- CrFe3As3 (P21/m, monoclinic): r2SCAN+rVV10 mass density 7.13 g/cm³, energy relative to competing phases 64 meV per atom, cohesive energy 4.09 eV atom⁻¹, D(EF) 0.44 per eV per atom
- Mg2MnRuN4 (P4/mmm, tetragonal): DFT-r2SCAN mass density 5.75 g/cm³, energy relative to competing phases 253 meV per atom, cohesive energy 4.38 eV atom⁻¹, D(EF) 0.24 per eV per atom
- NaFe4N4 (P1, triclinic): DFT-r2SCAN mass density 4.89 g/cm³, energy relative to competing phases 20 meV per atom, cohesive energy 4.48 eV atom⁻¹
- Pd3B2 (Pnnm, orthorhombic): DFT-r2SCAN mass density 9.35 g/cm³, energy relative to competing phases 94 meV per atom, cohesive energy 5.09 eV atom⁻¹, D(EF) 0.28 per eV per atom
- Cd4AsPBr2 (I-42m, tetragonal): r2SCAN+rVV10 mass density 5.04 g/cm³, energy relative to competing phases 55 meV per atom, cohesive energy 2.30 eV atom⁻¹
- Cu2Cd(BO3)2 (I-42m, tetragonal): r2SCAN+U mass density 4.83 g/cm³, energy relative to competing phases 64 meV per atom
- Cs2ZrMoO6 (Fm-3m): DFT-r2SCAN mass density 6.39 g/cm³, energy relative to competing phases 320 meV per atom, cohesive energy 5.38 eV atom⁻¹
- BC3N (R3m): DFT-r2SCAN mass density 2.19 g/cm³, energy relative to competing phases 4 meV per atom, cohesive energy 7.31 eV atom⁻¹, D(EF) 0.00 per eV per atom